Relaxed structures from a DFT study of In on Al's site near the interface of amorphous Al2O3 on amorphous In3GaZn2O8

They can include metastable forms and reference structures, such as a clean host or a free molecule. Learned potentials proposed many of the starting structures, and made any amorphous part.

A periodic cell (Al51Ga10In31O158Zn20), relaxed in r2SCAN:
270
Lattice="11 0 0 0 11 0 0 0 26.1985" pbc="T T T"
O 7.503 9.489 0.227
In 8.287 3.512 0.317
O 5.648 7.088 0.54
In 2.567 3.822 0.643
Zn 3.463 0.384 0.771
O 10.938 10.459 0.76
Zn 6.844 0.183 0.893
Ga 5.783 5.231 1.043
O 6.005 3.181 1.125
O 9.258 5.151 1.083
In 3.584 7.449 1.135
O 1.422 7.575 1.185
In 9.316 9.151 1.188
O 3.916 5.213 1.434
In 0.038 6.092 1.636
O 9.165 2.277 1.722
Zn 10.997 2.691 1.745
O 3.224 9.676 1.705
Zn 1.269 9.467 1.791
O 3.28 2.099 1.887
O 1.079 4.199 2.279
O 5.752 0.126 2.476
O 9.416 7.5 2.51
O 0.84 1.097 2.604
O 8.73 10.559 2.67
In 5.319 2.159 2.794
O 6.511 5.633 2.779
Zn 8.431 5.71 2.768
O 3.99 7.295 3.196
Ga 10.349 0.199 3.316
Zn 4.159 5.223 3.446
Ga 2.345 1.647 3.502
Zn 8.839 2.743 3.571
O 0.229 9.524 3.596
In 4.265 9.547 3.553
O 0.553 6.609 3.76
O 7.123 2 3.947
O 9.466 4.518 4.053
O 4.688 3.539 4.206
Ga 10.152 7.833 4.218
O 6.123 8.965 4.215
In 7.256 10.73 4.235
O 3.505 0.439 4.293
Zn 2.345 7.191 4.321
In 0.668 4.517 4.399
O 9.976 1.462 4.592
In 6.404 6.942 4.601
O 1.77 2.683 4.924
O 2.685 5.361 4.859
O 8.521 7.165 5.092
O 2.951 8.796 5.229
Zn 1.171 9.589 5.329
In 6.299 2.902 5.65
O 6.833 5.025 5.694
O 8.737 10.154 5.719
O 6.287 0.537 6.004
O 10.834 8.211 5.969
Zn 4.267 0.548 6.071
In 8.946 5.025 6.102
In 3.145 3.969 6.247
O 5.173 6.99 6.318
O 0.105 4.897 6.376
In 9.189 1.05 6.489
Zn 1.198 1.636 6.536
O 4.491 2.426 6.626
O 8.138 2.975 6.746
O 1.211 10.706 6.863
In 8.846 8.438 6.954
Zn 0.378 6.64 7.085
In 3.885 8.31 7.151
Zn 5.873 5.524 7.346
O 10.627 2.013 7.526
O 4.284 10.348 7.637
O 9.357 6.462 7.7
O 2.121 2.889 7.757
O 1.8 7.799 7.882
In 6.425 10.789 8.013
O 4.177 4.764 8.097
O 7.148 8.777 8.125
Ga 0.934 9.504 8.202
O 8.358 0.584 8.395
In 3.997 2.578 8.717
O 10.182 9.188 8.817
O 5.95 1.746 8.897
In 7.793 2.786 8.855
O 6.838 4.833 8.927
In 0.383 3.065 9.105
Zn 8.629 5.624 9.29
O 4.356 8.09 9.295
O 9.448 3.874 9.713
Zn 2.313 7.522 9.827
O 1.787 9.699 9.843
In 3.921 10.155 9.881
O 3.228 1.126 10.017
In 4.857 5.202 10.074
In 6.569 8.252 10.072
In 9.278 0.075 10.168
O 6.033 10.314 10.25
O 10.824 1.397 10.409
O 1.847 3.746 10.403
Ga 10.186 8.064 10.357
O 8.527 7.222 10.451
O 0.563 6.923 10.631
Zn 1.458 0.467 10.673
O 4.651 3.251 10.728
Zn 5.973 1.599 10.908
O 7.962 1.664 10.882
O 3.223 6.3 11.063
O 6.041 6.479 11.19
O 9.873 9.53 11.532
Ga 3.016 2.732 11.562
In 9.28 2.922 11.838
In 1.451 5.305 11.854
O 3.726 9.529 12.009
Zn 7.918 6.337 12.146
O 2.099 1.286 12.329
In 4.495 7.476 12.292
O 10.861 4.008 12.437
O 7.983 4.492 12.6
O 6.279 8.608 12.584
O 5.283 1.252 12.682
Zn 5.509 10.369 12.746
O 2.904 4.056 12.855
O 10.025 1.395 13.316
Ga 9.93 8.957 13.3
O 8.708 7.551 13.496
Ga 0.845 1.432 13.618
In 2.456 9.454 13.634
O 0.628 8.36 13.731
O 0.933 5.644 14.04
O 3.413 7.511 13.996
Ga 5.88 2.053 14.195
O 5.688 3.898 14.243
Al 10.972 4.207 14.165
Al 7.54 4.186 14.278
Zn 3.853 4.488 14.355
O 7.692 2.389 14.481
In 7.129 8.503 14.535
O 6.324 10.429 14.638
O 1.319 10.931 14.572
O 0.931 2.862 14.765
O 9.404 9.912 14.814
O 9.455 4.467 15.047
Al 0.762 7.078 14.954
In 9.15 1.068 15.219
O 7.285 5.682 15.335
O 3.083 9.372 15.704
Al 3.651 7.623 15.837
O 5.232 1.555 15.918
O 4.049 5.752 15.894
Al 8.969 5.963 15.941
O 10.218 7.235 15.858
O 5.626 7.663 15.904
O 1.936 6.886 16.225
Al 6.13 0.042 16.254
O 3.001 3.515 16.303
Al 9.769 8.942 16.295
Al 1.837 10.508 16.253
Al 5.772 5.83 16.365
Al 1.237 2.634 16.528
O 8.083 8.435 16.591
O 10.395 2.043 16.729
Al 2.379 5.188 16.69
O 7.808 0.372 16.773
O 2.068 1.123 16.872
O 0.296 9.706 16.904
Al 4.529 2.847 16.956
O 0.636 4.322 17.04
O 5.724 4.164 17.217
Al 9.767 3.586 17.375
O 5.503 9.828 17.37
O 8.87 5.157 17.518
Al 6.542 8.262 17.455
O 8.026 2.865 17.801
O 6.616 6.397 17.941
O 3.886 7.728 17.863
Al 7.26 4.438 18.093
O 2.607 10.229 18.2
Al 7.888 1.21 18.323
Al 4.105 9.387 18.334
O 4.196 2.008 18.456
O 2.546 5.294 18.454
Al 0.844 9.601 18.633
Al 2.524 1.11 18.7
O 1.429 2.592 18.768
Al 2.719 6.955 18.937
Al 1.082 4.377 19.053
O 1.309 7.961 19.069
O 6.452 0.587 19.178
O 10.158 3.49 19.188
O 6.848 8.55 19.212
O 10.145 9.083 19.224
O 9.307 0.864 19.326
O 10.987 5.729 19.414
O 0.795 0.233 19.453
Al 10.858 1.851 19.46
Al 7.205 6.819 19.654
Al 10.657 7.424 19.837
O 7.498 4.715 19.855
Al 5.044 1.512 19.963
Al 9.403 5.035 19.986
O 8.905 6.814 20.05
O 4.559 9.355 20.119
Al 9.452 10.336 20.222
Al 6.374 9.981 20.276
O 3.329 0.865 20.415
O 3.389 6.807 20.575
O 5.899 6.361 20.792
O 5.921 2.803 20.942
O 1.754 4.367 20.934
O 7.955 10.25 21.066
O 0.407 1.923 21.187
Al 0.966 0.186 21.334
Al 6.111 4.62 21.268
Al 4.851 7.749 21.281
O 2.059 9.764 21.34
O 5.538 0.335 21.423
O 0.257 7.352 21.504
Al 3.759 10.423 21.502
O 10.422 10.373 21.648
O 9.754 4.7 21.731
Al 2.946 5.485 21.65
O 6.225 8.733 21.922
Al 1.334 3.065 22.079
O 4.329 4.489 22.151
Al 1.737 8.185 22.247
Al 6.448 1.667 22.271
Al 0.178 5.755 22.461
O 3.666 8.396 22.527
Al 7.591 9.522 22.624
O 8.155 2.114 22.754
O 7.178 4.733 22.762
Al 8.727 3.839 22.897
O 1.973 6.344 22.867
O 2.7 2.384 23.033
O 1.021 0.367 23.161
O 0.648 4.069 23.315
O 3.89 10.918 23.342
Al 10.635 10.084 23.386
Al 4.101 3.34 23.493
O 9.05 8.998 23.465
O 7.007 10.972 23.625
O 5.558 2.333 23.679
O 5.147 6.449 23.712
O 0.849 8.803 23.723
Al 2.489 0.811 23.9
O 10.357 6.27 23.942
Al 6.604 5.707 24.149
Al 4.249 7.841 24.092
Al 8.34 1.107 24.258
Al 5.326 10.769 24.37
Al 9.272 7.528 24.452
O 9.908 0.355 24.592
O 9.295 3.72 24.581
O 7.585 7.095 24.729
O 5.39 9.056 24.78
Al 0.019 4.029 24.94
In 1.061 7.254 25.163
O 3.978 3.393 25.279
O 3.078 7.641 25.326
O 6.56 4.581 25.519
O 2.084 0.572 25.575
O 7.442 1.732 25.643
Al 5.655 2.57 25.589
Al 0.298 0.729 25.789
O 5.095 0.752 25.839
Al 6.578 8.177 25.771
O 0.381 2.539 25.939
O 1.035 5.15 25.91
O 10.097 7.867 25.943

A periodic cell (Al51Ga10In31O158Zn20), relaxed in r2SCAN:
270
Lattice="11 0 0 0 11 0 0 0 26.1985" pbc="T T T"
O 7.53 9.486 0.246
In 8.305 3.503 0.315
O 0.184 10.277 0.375
O 5.649 7.08 0.586
In 2.569 3.743 0.683
Zn 6.856 0.22 0.819
Zn 3.576 0.336 0.755
Ga 5.774 5.2 1.072
O 9.194 5.178 1.07
O 5.989 3.164 1.151
In 3.599 7.425 1.184
In 9.355 9.242 1.183
O 3.892 5.201 1.443
In 10.939 6.272 1.375
O 1.441 7.766 1.383
Zn 0.052 2.35 1.603
O 9.189 2.248 1.681
O 3.303 9.671 1.727
O 3.353 1.993 1.831
Zn 1.368 9.813 2.056
O 5.845 0.09 2.452
O 1.306 3.535 2.493
O 9.383 7.541 2.452
O 0.88 0.757 2.648
O 8.823 10.598 2.672
In 5.311 2.095 2.808
O 6.506 5.607 2.796
Zn 8.428 5.705 2.777
O 4.028 7.254 3.237
Ga 2.291 1.773 3.423
Zn 8.852 2.724 3.506
Zn 4.135 5.176 3.457
Ga 10.332 0.107 3.601
O 0.524 6.466 3.595
In 4.276 9.562 3.592
O 0.194 9.425 3.671
O 7.145 1.989 3.946
O 9.432 4.491 4.036
O 3.556 0.51 4.225
O 4.673 3.5 4.201
Zn 2.301 7.131 4.238
Ga 10.165 7.72 4.157
In 7.254 10.728 4.201
In 0.63 4.417 4.337
O 6.121 8.969 4.273
O 10.03 1.554 4.639
In 6.353 6.918 4.579
O 2.635 5.316 4.84
O 1.77 2.599 5.006
O 8.502 7.133 5.035
O 2.921 8.745 5.182
Zn 1.151 9.483 5.397
In 6.294 2.902 5.634
O 8.849 10.187 5.614
O 6.815 5.013 5.696
O 10.83 8.081 5.92
O 6.319 0.537 5.998
Zn 4.266 0.568 6.026
In 8.931 5.01 6.078
In 3.098 3.931 6.244
O 0.085 4.848 6.331
O 5.13 6.952 6.299
In 9.153 1.08 6.502
Zn 1.19 1.578 6.577
O 4.497 2.427 6.639
O 8.125 2.979 6.765
In 8.858 8.422 6.871
O 1.203 10.647 6.879
Zn 0.375 6.566 7.093
In 3.86 8.297 7.113
Zn 5.838 5.498 7.337
O 10.626 1.917 7.598
O 4.268 10.34 7.59
O 9.343 6.443 7.674
O 2.103 2.864 7.787
O 1.776 7.773 7.876
O 7.144 8.76 8.009
In 6.4 10.778 7.998
O 4.147 4.751 8.105
Ga 0.922 9.479 8.237
O 8.329 0.561 8.39
In 3.985 2.567 8.722
O 10.162 9.173 8.802
O 5.931 1.727 8.919
In 7.764 2.784 8.866
O 6.816 4.829 8.927
In 0.372 3.045 9.127
O 4.345 8.071 9.245
Zn 8.621 5.609 9.266
O 9.435 3.865 9.711
Zn 2.296 7.506 9.815
In 6.552 8.196 9.943
O 1.788 9.673 9.863
In 3.926 10.133 9.865
O 3.231 1.097 10.01
In 4.828 5.202 10.071
In 9.273 0.079 10.156
O 6.045 10.242 10.202
Ga 10.159 8.058 10.346
O 10.827 1.383 10.444
O 1.838 3.752 10.413
O 8.501 7.216 10.418
O 0.537 6.913 10.615
Zn 1.469 0.459 10.679
O 4.634 3.251 10.738
Zn 5.957 1.619 10.918
O 7.951 1.667 10.878
O 3.209 6.315 11.066
O 6.02 6.503 11.157
O 9.859 9.525 11.519
Ga 3.001 2.753 11.577
In 9.255 2.934 11.845
In 1.435 5.32 11.853
O 3.731 9.539 12.004
Zn 7.886 6.373 12.137
O 2.106 1.296 12.335
In 4.492 7.489 12.293
O 10.848 4.015 12.427
O 7.957 4.517 12.583
O 6.261 8.587 12.646
O 5.295 1.239 12.683
Zn 5.521 10.357 12.764
O 2.895 4.082 12.859
O 10.016 1.403 13.309
Ga 9.925 8.965 13.292
O 8.709 7.559 13.492
Ga 0.835 1.442 13.609
In 2.456 9.472 13.631
O 0.627 8.376 13.722
O 0.923 5.659 14.034
O 3.402 7.529 13.999
Ga 5.887 2.059 14.189
O 5.683 3.904 14.238
Al 10.962 4.221 14.153
Al 7.535 4.211 14.268
Zn 3.855 4.507 14.354
O 7.696 2.41 14.466
In 7.136 8.512 14.557
O 1.309 10.945 14.57
O 6.346 10.453 14.65
O 0.922 2.878 14.751
O 9.406 9.922 14.812
Al 0.757 7.095 14.946
O 9.44 4.494 15.014
In 9.145 1.081 15.212
O 7.278 5.705 15.333
O 3.075 9.393 15.708
Al 3.646 7.642 15.838
O 5.239 1.574 15.913
O 4.048 5.77 15.894
Al 8.969 5.973 15.929
O 10.213 7.253 15.852
O 5.623 7.683 15.922
O 1.926 6.901 16.224
Al 6.139 0.064 16.263
O 2.998 3.53 16.288
Al 9.767 8.957 16.294
Al 1.824 10.526 16.253
Al 5.771 5.852 16.372
Al 1.224 2.648 16.511
O 8.081 8.462 16.607
O 10.385 2.065 16.715
Al 2.371 5.199 16.68
O 7.819 0.397 16.778
O 2.055 1.142 16.87
Al 4.536 2.875 16.937
O 0.288 9.723 16.92
O 0.633 4.329 17.042
O 5.733 4.185 17.214
Al 9.773 3.597 17.398
O 5.503 9.853 17.378
O 8.879 5.171 17.508
Al 6.538 8.279 17.468
O 8.032 2.891 17.822
O 3.869 7.758 17.849
O 6.619 6.413 17.952
Al 7.267 4.468 18.101
O 2.593 10.258 18.206
Al 7.904 1.235 18.325
Al 4.092 9.415 18.324
O 4.2 2.033 18.432
O 2.544 5.313 18.439
Al 2.531 1.138 18.694
Al 0.834 9.629 18.651
O 1.423 2.595 18.784
Al 2.706 6.976 18.918
Al 1.098 4.389 19.069
O 1.319 8.005 19.128
O 6.466 0.61 19.168
O 10.174 3.508 19.205
O 6.834 8.563 19.225
O 10.144 9.1 19.247
O 9.315 0.893 19.344
O 0.014 5.756 19.44
O 0.791 0.237 19.516
Al 10.874 1.869 19.507
Al 7.213 6.83 19.67
Al 5.06 1.555 19.934
O 7.507 4.753 19.864
Al 10.658 7.446 19.883
Al 9.428 5.052 20.012
O 8.914 6.828 20.064
O 4.537 9.385 20.117
Al 9.45 10.36 20.225
Al 6.376 10.007 20.274
O 3.347 0.901 20.388
O 3.415 6.814 20.527
O 5.916 6.401 20.83
O 5.913 2.85 20.917
O 1.813 4.334 20.892
O 7.962 10.225 21.073
O 0.427 1.936 21.249
Al 6.12 4.657 21.286
Al 4.824 7.782 21.258
Al 0.954 0.219 21.41
O 5.553 0.379 21.393
O 2.077 9.842 21.48
Al 3.786 10.493 21.469
Al 2.952 5.5 21.605
O 0.194 7.41 21.572
O 9.811 4.674 21.727
O 10.405 10.436 21.671
O 6.173 8.777 21.93
Al 1.366 3.109 22.092
Al 6.438 1.72 22.248
O 4.348 4.541 22.152
Al 1.735 8.162 22.293
Al 0.181 5.792 22.561
O 3.649 8.317 22.558
Al 7.56 9.515 22.637
O 8.137 2.164 22.702
O 7.197 4.777 22.781
O 1.961 6.345 22.788
Al 8.756 3.883 22.91
O 2.757 2.384 22.982
O 3.947 10.898 23.299
O 0.964 0.444 23.38
O 0.731 4.095 23.361
Al 10.463 10.051 23.36
Al 4.114 3.397 23.499
O 9.003 8.907 23.464
O 7.02 10.997 23.602
O 5.568 2.382 23.664
O 0.743 8.852 23.687
Al 2.596 0.839 23.868
O 5.095 6.378 23.906
O 10.184 6.061 23.974
Al 4.241 7.825 24.137
Al 8.322 1.199 24.222
Al 6.61 5.695 24.204
Al 5.37 10.741 24.349
O 9.794 0.302 24.535
Al 9.295 7.427 24.474
O 9.323 3.567 24.577
O 7.596 7.064 24.803
O 5.446 9.032 24.761
Al 0.029 4.05 24.965
O 3.974 3.383 25.282
Al 0.432 0.691 25.384
O 3.062 7.855 25.397
O 2.256 0.521 25.534
O 6.569 4.535 25.54
O 7.432 1.75 25.637
Al 5.663 2.595 25.587
In 1.136 8.499 25.639
O 5.149 0.739 25.8
O 0.426 2.425 25.818
Al 6.593 8.162 25.813
O 10.119 7.828 25.98
O 0.965 4.992 26.168

A periodic cell (Al51Ga10In31O158Zn20), relaxed in r2SCAN:
270
Lattice="11 0 0 0 11 0 0 0 26.1985" pbc="T T T"
In 8.332 3.494 0.314
O 7.519 9.472 0.27
O 0.207 10.223 0.397
In 2.558 3.791 0.63
O 5.654 7.082 0.592
Zn 6.856 0.201 0.842
Zn 3.549 0.373 0.779
O 5.984 3.164 1.147
Ga 5.789 5.204 1.066
O 9.262 5.159 1.052
In 3.604 7.421 1.181
In 9.354 9.167 1.196
O 3.909 5.197 1.447
O 1.444 7.673 1.401
In 0.108 6.022 1.542
Zn 0.062 2.494 1.638
O 9.197 2.249 1.712
O 3.282 9.694 1.749
O 3.284 2.064 1.906
Zn 1.347 9.73 2.02
O 1.056 4.035 2.308
O 5.817 0.112 2.47
O 9.44 7.501 2.492
O 0.868 0.865 2.605
Zn 8.462 5.723 2.734
O 8.821 10.571 2.659
In 5.334 2.129 2.808
O 6.538 5.6 2.788
O 4.034 7.258 3.236
Ga 10.339 0.155 3.524
Ga 2.351 1.594 3.495
Zn 8.856 2.754 3.53
Zn 4.151 5.171 3.451
In 4.3 9.508 3.591
O 0.558 6.526 3.731
O 0.227 9.486 3.672
O 7.158 1.982 3.957
O 9.445 4.517 4.051
O 4.704 3.505 4.225
Ga 10.175 7.755 4.198
O 6.163 8.947 4.236
In 7.269 10.723 4.209
O 3.546 0.41 4.296
Zn 2.34 7.137 4.298
In 0.647 4.444 4.38
O 10.03 1.545 4.636
In 6.4 6.904 4.588
O 2.676 5.306 4.847
O 1.776 2.609 4.922
O 8.522 7.148 5.084
O 2.959 8.74 5.227
Zn 1.189 9.507 5.394
O 8.825 10.179 5.646
In 6.316 2.886 5.655
O 6.834 5.003 5.703
O 6.324 0.517 6.01
O 10.841 8.141 5.961
Zn 4.291 0.53 6.077
In 8.947 5.021 6.093
In 3.15 3.926 6.234
O 5.178 6.966 6.314
O 0.104 4.851 6.37
In 9.171 1.067 6.503
Zn 1.2 1.597 6.548
O 4.511 2.401 6.64
O 8.144 2.973 6.772
In 8.864 8.432 6.912
O 1.242 10.669 6.885
Zn 0.384 6.589 7.099
In 3.891 8.28 7.152
Zn 5.871 5.502 7.348
O 10.644 1.94 7.571
O 4.294 10.322 7.633
O 9.364 6.449 7.696
O 2.124 2.867 7.754
O 1.8 7.775 7.89
In 6.426 10.775 8.024
O 4.176 4.744 8.101
O 7.165 8.764 8.077
Ga 0.942 9.484 8.23
O 8.355 0.565 8.4
In 3.997 2.567 8.725
O 10.185 9.178 8.816
O 5.949 1.73 8.915
In 7.785 2.782 8.874
O 6.838 4.826 8.937
In 0.389 3.049 9.111
Zn 8.639 5.61 9.283
O 4.368 8.067 9.286
O 9.455 3.863 9.715
Zn 2.31 7.506 9.832
O 1.8 9.675 9.865
In 3.934 10.136 9.884
O 3.236 1.104 10.016
In 6.574 8.217 10.02
In 4.852 5.197 10.076
In 9.288 0.073 10.169
O 6.051 10.272 10.235
O 10.836 1.387 10.431
O 1.855 3.739 10.403
O 8.523 7.212 10.441
Ga 10.181 8.055 10.356
O 0.555 6.909 10.629
Zn 1.471 0.455 10.68
O 4.65 3.245 10.736
Zn 5.974 1.605 10.919
O 7.965 1.661 10.884
O 3.224 6.299 11.071
O 6.039 6.482 11.183
O 9.873 9.522 11.529
Ga 3.017 2.731 11.572
In 9.278 2.923 11.845
In 1.452 5.303 11.856
O 3.738 9.53 12.012
Zn 7.91 6.347 12.148
O 2.11 1.281 12.337
In 4.503 7.477 12.298
O 10.864 4.008 12.435
O 7.977 4.497 12.59
O 6.279 8.593 12.616
O 5.293 1.241 12.685
Zn 5.523 10.358 12.761
O 2.905 4.058 12.858
O 10.025 1.392 13.31
Ga 9.932 8.956 13.3
O 8.714 7.549 13.497
Ga 0.844 1.431 13.616
In 2.459 9.46 13.634
O 0.632 8.361 13.725
O 0.941 5.644 14.046
O 3.411 7.52 13.999
Ga 5.889 2.054 14.192
O 5.692 3.899 14.237
Al 10.974 4.21 14.163
Al 7.545 4.196 14.274
Zn 3.859 4.49 14.356
O 7.7 2.397 14.474
In 7.138 8.502 14.549
O 6.342 10.437 14.647
O 1.308 10.929 14.572
O 0.929 2.863 14.759
O 9.408 9.912 14.816
O 9.45 4.481 15.025
Al 0.763 7.083 14.951
In 9.152 1.07 15.216
O 7.286 5.693 15.333
O 3.081 9.383 15.706
Al 3.652 7.632 15.839
O 5.241 1.563 15.913
O 4.051 5.76 15.89
Al 8.973 5.964 15.936
O 10.218 7.242 15.856
O 5.628 7.672 15.913
O 1.933 6.895 16.227
Al 6.14 0.052 16.261
O 3.003 3.52 16.289
Al 9.769 8.947 16.3
Al 1.829 10.512 16.255
Al 5.774 5.84 16.367
Al 1.232 2.636 16.523
O 8.084 8.446 16.604
O 10.39 2.05 16.718
Al 2.374 5.19 16.676
O 7.819 0.383 16.777
O 2.066 1.127 16.867
Al 4.536 2.86 16.942
O 0.291 9.712 16.92
O 0.635 4.322 17.035
O 5.733 4.172 17.211
Al 9.774 3.586 17.39
O 5.505 9.841 17.375
O 8.879 5.16 17.513
Al 6.54 8.268 17.465
O 8.032 2.877 17.816
O 3.877 7.748 17.847
O 6.616 6.404 17.947
Al 7.265 4.452 18.098
O 2.598 10.243 18.206
Al 7.902 1.221 18.326
Al 4.098 9.404 18.327
O 4.201 2.019 18.438
O 2.548 5.304 18.433
Al 2.531 1.122 18.696
Al 0.837 9.618 18.652
O 1.424 2.585 18.764
Al 2.71 6.967 18.913
Al 1.101 4.38 19.062
O 1.318 7.99 19.117
O 6.464 0.598 19.172
O 10.175 3.497 19.196
O 6.833 8.553 19.223
O 10.146 9.095 19.248
O 9.316 0.881 19.342
O 0.016 5.744 19.437
O 0.797 0.229 19.508
Al 10.874 1.857 19.496
Al 7.209 6.82 19.666
Al 5.058 1.541 19.942
O 7.499 4.74 19.859
Al 10.657 7.436 19.873
Al 9.424 5.042 19.994
O 8.913 6.818 20.044
O 4.54 9.377 20.119
Al 9.453 10.352 20.232
Al 6.376 9.996 20.278
O 3.344 0.89 20.396
O 3.419 6.808 20.523
O 5.917 6.392 20.831
O 5.915 2.834 20.924
O 1.825 4.321 20.875
O 7.96 10.226 21.074
O 0.432 1.927 21.232
Al 6.117 4.645 21.282
Al 4.827 7.775 21.257
Al 0.959 0.209 21.409
O 5.548 0.365 21.403
O 2.075 9.822 21.463
Al 3.782 10.479 21.481
Al 2.953 5.493 21.599
O 0.189 7.405 21.562
O 9.79 4.672 21.71
O 10.407 10.429 21.677
O 6.181 8.767 21.931
Al 1.372 3.098 22.075
O 4.35 4.534 22.148
Al 6.441 1.703 22.256
Al 1.731 8.157 22.288
Al 0.171 5.786 22.535
O 3.653 8.315 22.556
Al 7.564 9.515 22.64
O 8.141 2.149 22.706
O 7.185 4.764 22.781
O 1.956 6.338 22.776
Al 8.748 3.874 22.899
O 2.754 2.389 22.988
O 0.706 4.087 23.317
O 3.934 10.9 23.316
O 0.976 0.426 23.352
Al 10.495 10.063 23.377
Al 4.12 3.392 23.497
O 9.012 8.921 23.461
O 7.018 10.994 23.615
O 5.57 2.371 23.67
O 0.761 8.842 23.695
Al 2.578 0.845 23.878
O 5.072 6.362 23.927
O 10.178 6.061 23.952
Al 4.231 7.822 24.14
Al 8.334 1.191 24.233
Al 6.598 5.688 24.199
Al 5.36 10.744 24.363
Al 9.275 7.423 24.451
O 9.817 0.311 24.567
O 9.318 3.571 24.565
O 7.574 7.07 24.773
O 5.436 9.032 24.765
Al 0.021 4.092 24.926
O 3.991 3.387 25.282
O 3.057 7.866 25.406
Al 0.422 0.698 25.478
O 6.591 4.539 25.549
O 2.243 0.601 25.558
O 7.437 1.745 25.648
Al 5.673 2.587 25.589
In 1.07 8.308 25.628
O 5.14 0.739 25.824
O 0.404 2.467 25.847
Al 6.588 8.161 25.805
O 1.046 5.074 26.005
O 10.06 7.818 25.959
